First-principles data

compound, space group, functional, remark, highest zone-center phonon frequency [cm-1]
Rb2YInI6, R3, r²SCAN+rVV10, has imaginary modes; without LO-TO splitting, 156